Mg3VO4 (P4/mmm, tetragonal)
functional: r²SCAN+U
modulus of rigidity: 128 GPa
elastic modulus: 307 GPa

ThFe2GeC (P4mm)
functional: r²SCAN
modulus of rigidity: 44 GPa
elastic modulus: 117 GPa

NiAl2GeO6 (R3)
functional: r²SCAN+U
modulus of rigidity: 135 GPa
elastic modulus: 341 GPa

TcN (Pm-3m)
functional: r²SCAN
modulus of rigidity: 175.4 GPa
elastic modulus: 451 GPa